Calculated properties

formula; system; functional; remark; net charge on the attacked Al by Bader partitioning [e]; Bader charge on the leaving O atom [e]; Bader charge q of the attacking H from the incoming molecule [e]; AIM charge on the hydrogen atom being transferred [e]
amorphous phase of HfAl2O5; reaction Al-O + H2 → Al-H + H-O of one molecule with one Al-O bond, product state of a bond of 1.79 Å taken as typical, attacked Al having 4 O neighbours, leaving O having 1 Al and 2 Hf neighbours at 120° and 128° from the bond; r2SCAN+rVV10; "a learned potential made the glass; other bonds change too; the attacked bond doesn't fully break"; 2.48; -1.41; -0.76; 0.64
amorphous phase of LaAlO3; reaction Al-O + H2 → Al-H + H-O of one molecule with one Al-O bond, representative Al–O bond of 1.81 Å, attacked Al 5-coordinated by O, leaving O bonded to 2 Al and 1 La at 114° and 125° to the bond, reactant complex with the molecule alongside; r2SCAN+rVV10; "a learned potential made the glass; other bonds change too"; 2.50; -1.62; -0.02; -0.04